First-principles data

We ran DFT-r2SCAN on ScFeSi3 (I4mm, No. 107) and found that its bulk modulus is 133 GPa. When Ba2PtO3 (Immm, No. 71) is calculated with DFT-r2SCAN, the bulk modulus is 101 GPa. When LiMg2GeP3 (Cc, No. 9) is calculated with DFT-r2SCAN, the bulk modulus is 61 GPa. We ran DFT-r2SCAN on Fe3Co2Ir3 (R-3m, No. 166) and found that its bulk modulus is 238 GPa. We ran DFT-r2SCAN on ZnAl2TiN4 (Pmn2_1, No. 31) and found that its bulk modulus is 191 GPa. We ran DFT-r2SCAN on BaSrBiAlO6 (F-43m) and found that its bulk modulus is 151 GPa. We ran r2SCAN+rVV10 on Cs2GeICl3 (Pnma, No. 62) and found that its bulk modulus is 14 GPa. We ran DFT-PBEsol on NiPdP4 (P2/m, No. 10) and found that its bulk modulus is 156 GPa. When AgCd4P11 (F-43m, No. 216) is calculated with r2SCAN+rVV10, the bulk modulus is 61 GPa. We ran DFT-r2SCAN on La4Nd2O9 (C2/m, No. 12) and found that its bulk modulus is 119 GPa. When La2Si2P5H (P2_1, No. 4) is calculated with DFT-r2SCAN, the bulk modulus is 66 GPa. We ran DFT-r2SCAN on ZnIn7Ga2ON9 (Cm, No. 8) and found that its bulk modulus is 147 GPa. We ran DFT-r2SCAN on CaGdTiTaO7 (Imma) and found that its bulk modulus is 179 GPa. When LiSc(TeO3)2 (R3, No. 146) is calculated with r2SCAN+D4, the bulk modulus is 31 GPa. We ran DFT-r2SCAN on Ta5As4 (I4/m, No. 87) and found that its bulk modulus is 138 GPa. We ran r2SCAN+U on Mn3NF3 (Pm-3m, No. 221) and found that its bulk modulus is 118 GPa. When Cu6HfTaTe7I (R3m, No. 160) is calculated with r2SCAN+rVV10, the bulk modulus is 34 GPa. We ran r2SCAN+rVV10 on tungsten sulfide selenide (WSeS) (P-3m1, No. 164) and found that its bulk modulus is 56 GPa. We ran DFT-r2SCAN on CuBe2AlSe4 (I-4, No. 82) and found that its bulk modulus is 76 GPa. We ran DFT-r2SCAN on Mn2AlHfSiN5 (P2_1, No. 4) and found that its bulk modulus is 169 GPa. When CoSn (P6/mmm, No. 191) is calculated with DFT-r2SCAN, the bulk modulus is 111 GPa. In the lab, V2O5 (Pmmn) shows a bulk modulus of 50 GPa. We ran r2SCAN+rVV10 on divanadium pentoxide (V2O5) (P4/n, No. 85) and found that its bulk modulus is 41 GPa. We ran DFT-PBEsol on Mg6Pd3Sn (P4/mmm, No. 123) and found that its bulk modulus is 63 GPa. We ran DFT-r2SCAN on Ti2GaO (P6_3/mmc, No. 194) and found that its bulk modulus is 165 GPa.